Simulation summary

## ZnNO₂F₃ [P6₃/m], (213̄0) face
r²SCAN+rVV10 results
remark: perhaps lowered by a distortion
surface energy γ: 0.33 J/m²

## Sn₃CrInZn₇ON₁₁ [Pmn2₁], (120) face, nonmagnetic calculation
r2SCAN meta-GGA results
surface energy γ: 1.26 J/m²

## Au₄Pt [I4/mmm], (105) face
r2SCAN meta-GGA results
surface energy γ: 1.03 J/m²

## hafnium(IV) fluoride [I4/mmm], (102) face
r²SCAN+rVV10 results
surface energy γ: 0.45 J/m²